Calculated properties

We ran DFT-r2SCAN on interstitial H in amorphous In-Si oxide (In:Si = 5:1) (155-atom sample no. 2, Fermi level at the conduction band minimum, against ½H2) (remark: a learned potential made the glass; not checked against measurements) and found that its formation energy at the most stable site (charge +1) is -1.48 eV and its formation energy at the most stable site (charge -1, counting only the hydride at -1) is 0.58 eV.

When hydrogen interstitial defect in amorphous In-W-Zn oxide of metal composition In:W:Zn = 3:1:2 (155-atom sample no. 4, Fermi level at the conduction band minimum, against ½H2) is calculated with DFT-HSE06 (remark: a learned potential made the glass; not checked against measurements; includes a lasting rearrangement of the glass), the formation energy at the most stable site (charge -1, as a hydroxyl beside two trapped electrons) is -0.50 eV.